We ran r²SCAN+rVV10 on a surface Ni atom (bonded to 6 Al and 3 Ni, and to Cl of the adsorbate; 0.2 Å below the adsorbate-free surface's top heavy atom) beside reacted SOCl2 (split into OS (on Al and Ni) and 2 × Cl (on Al and Ni)) on pristine NiAl(110) (surface coverage 1.08 nm⁻²) (remark: other products may be lower) and found that its shortest bond length Ni-Al is 2.34 Å, its longest bond length Ni-Al is 2.54 Å, its shortest bond length Ni-Ni is 2.74 Å, its longest bond length Ni-Ni is 2.76 Å and its bond length Ni-Cl (to the adsorbate) is 2.40 Å.